Simulation summary

Pd7Al8 in Pm-3m by r²SCAN → calculated density 7.20 g/cm^3, energy relative to competing phases 59 meV/atom, cohesion energy 4.66 eV per atom, Fermi-level density of states 0.32 per eV per atom
AgAl4O7 in C2/m by r²SCAN → incompressibility 168 GPa